Calculated properties

compound  case  theory  remark  solute segregation energy to the lowest-energy site from a substitutional site in bulk Rh (negative if bound) [eV]
Mn solute atom at the Σ3 (112) symmetric tilt grain boundary about [11̄0] in fcc Rh  Γ = 1/0.71 atoms/nm²  DFT-r2SCAN  this method missed its lab check  -0.04